Computed values

Crystal	Case	Method	Remark	Result
2-atom Co cluster supported on α-cristobalite SiO2(101) with a single-silanol density of 4.9 nm⁻²	lowest-energy structure found, unreacted with the surface	HSE06+D3(BJ)//r²SCAN+rVV10	the same calculation in r2SCAN+rVV10 missed its lab check	binding energy per atom against isolated adatoms (positive if bound) 0.61 eV; energy to detach one atom as an isolated adatom 1.22 eV; binding energy per atom against free atoms (positive if bound) 1.20 eV
adsorbed magnesium cluster of 3 atoms on the clean Ta-terminated θ-TaN(0001) surface	lowest-energy structure found, unreacted with the surface	GGA-PBEsol	the same calculation in r2SCAN+rVV10 missed its lab check	binding energy per atom against isolated adatoms (positive if bound) -0.07 eV; energy to detach one atom as an isolated adatom -0.08 eV; energy per atom relative to the bulk metal -0.62 eV; binding energy per atom against free atoms (positive if bound) 2.34 eV
adsorbed rhenium cluster of 2 atoms on clean GaAs(110)	lowest-energy structure found, unreacted with the surface	GGA-PBEsol	the same calculation in r2SCAN+rVV10 missed its lab check; may include a change of the surface itself; an atom lies within the surface; rests on an intact structure that is metastable against reacting with the surface; the flat form isn't level	binding energy per atom against isolated adatoms (positive if bound) 0.74 eV; energy to detach one atom as an isolated adatom 1.48 eV; energy per atom relative to the bulk metal 3.40 eV; binding energy per atom against free atoms (positive if bound) 5.39 eV
4-atom Al cluster on clean Si(100), p(2×2) asymmetric-dimer reconstruction	lowest-energy structure found, unreacted with the surface	HSE06+D3(BJ)//r²SCAN+rVV10	the same calculation in r2SCAN+rVV10 missed its lab check	binding energy per atom against isolated adatoms (positive if bound) 0.55 eV; energy to split into adsorbed clusters of 2 and 2 atoms -0.46 eV
Zn_4 cluster on H-terminated 4H-SiC(0001) (one H per top-layer Si atom)	lowest-energy structure found, unreacted with the surface	rev-vdW-DF2	the same calculation in r2SCAN+rVV10 missed its lab check; a larger cell may hold a lower, longer shape	binding energy per atom against isolated adatoms (positive if bound) 0.15 eV; energy to detach one atom as an isolated adatom 0.37 eV; energy per atom relative to the bulk metal 0.86 eV; binding energy per atom against free atoms (positive if bound) 0.25 eV; energy to split into adsorbed clusters of 2 and 2 atoms 0.52 eV
2-atom Ni cluster on clean Ge(100), p(2×2) asymmetric-dimer reconstruction	lowest-energy isomer located, incl. any surface reaction	rev-vdW-DF2	the same calculation in r2SCAN+rVV10 missed its lab check; an atom lies within the surface; the lowest form lies wholly beneath the top layer; it reacts with the surface, and a lower structure may well be missing	binding energy per atom against isolated adatoms (positive if bound) -0.30 eV
cluster of 5 Ta atoms on a MoSe2 monolayer	lowest-energy structure found, unreacted with the surface	GGA-PBEsol	the same calculation in r2SCAN+rVV10 missed its lab check; a larger cell may hold a lower, longer shape; rests on an intact structure that is metastable against reacting with the surface	binding energy per atom against isolated adatoms (positive if bound) 3.13 eV; energy per atom relative to the bulk metal 2.96 eV; binding energy per atom against free atoms (positive if bound) 5.97 eV; energy to split into adsorbed clusters of 3 and 2 atoms 5.54 eV
cluster of 4 Ta atoms on a MoTe2 monolayer	lowest-energy structure found, unreacted with the surface	GGA-PBEsol	the same calculation in r2SCAN+rVV10 missed its lab check; rests on an intact structure that is metastable against reacting with the surface	binding energy per atom against isolated adatoms (positive if bound) 2.87 eV; energy to detach one atom as an isolated adatom 4.10 eV
Zn_6 on hydroxylated monoclinic HfO2(-111), terminal OH density 2.3 nm⁻², bridging OH density 2.3 nm⁻²	lowest-energy structure found, unreacted with the surface	HSE06+D3(BJ)//r²SCAN+rVV10	the same calculation in r2SCAN+rVV10 missed its lab check	binding energy per atom against isolated adatoms (positive if bound) 0.19 eV; binding energy per atom against free atoms (positive if bound) 0.61 eV; energy to split into adsorbed clusters of 4 and 2 atoms 0.57 eV
a 2-atom Mg cluster on Ir(111)	lowest form found, unreacted with the surface	RPBE	the same calculation in r2SCAN+rVV10 missed its lab check	binding energy per atom against isolated adatoms (positive if bound) -0.07 eV; energy to detach one atom as an isolated adatom -0.14 eV; energy per atom relative to the bulk metal -0.78 eV; binding energy per atom against free atoms (positive if bound) 2.12 eV
cluster of 5 Mg atoms on Mo(110)	lowest-energy structure found, unreacted with the surface	GGA-PBEsol	the same calculation in r2SCAN+rVV10 missed its lab check	binding energy per atom against isolated adatoms (positive if bound) 0.11 eV; energy per atom relative to the bulk metal -0.61 eV; binding energy per atom against free atoms (positive if bound) 2.32 eV; energy to split into adsorbed clusters of 3 and 2 atoms 0.23 eV
a 3-atom Ag cluster on W(110), with half a layer of O in threefold hollows (2×1)	lowest form found, unreacted with the surface	r²SCAN+rVV10	this method missed its lab check	binding energy per atom against isolated adatoms (positive if bound) 0.16 eV; energy to detach one atom as an isolated adatom 0.26 eV; energy per atom relative to the bulk metal 0.50 eV; binding energy per atom against free atoms (positive if bound) 2.67 eV
Zn_3 on clean β-Si3N4(0001)	lowest-energy structure found, unreacted with the surface	GGA-PBEsol	the same calculation in r2SCAN+rVV10 missed its lab check; the intact adatom is only metastable; the surface is metastable, as it has a lower form	binding energy per atom against isolated adatoms (positive if bound) 0.52 eV; energy to detach one atom as an isolated adatom 1.69 eV
a 6-atom Bi cluster on Ag(111)	lowest form found, unreacted with the surface	RPBE	the same calculation in r2SCAN+rVV10 missed its lab check; a larger cell may hold a lower, longer shape	binding energy per atom against isolated adatoms (positive if bound) 0.41 eV; energy to detach one atom as an isolated adatom 0.40 eV; binding energy per atom against free atoms (positive if bound) 2.27 eV; energy to split into adsorbed clusters of 4 and 2 atoms 0.29 eV; energy to split into adsorbed clusters of 3 and 3 atoms -0.15 eV
2-atom Re cluster on single-layer hexagonal BN	lowest-energy structure found, unreacted with the surface	GGA-PBEsol	the same calculation in r2SCAN+rVV10 missed its lab check	binding energy per atom against isolated adatoms (positive if bound) 2.79 eV; energy to detach one atom as an isolated adatom 5.57 eV; energy per atom relative to the bulk metal 5.90 eV; binding energy per atom against free atoms (positive if bound) 2.89 eV
a 2-atom Mo cluster on bare GaN(10-10)	lowest form found, unreacted with the surface	rev-vdW-DF2	the same calculation in r2SCAN+rVV10 missed its lab check; the intact adatom is only metastable	binding energy per atom against isolated adatoms (positive if bound) 1.12 eV; energy to detach one atom as an isolated adatom 2.23 eV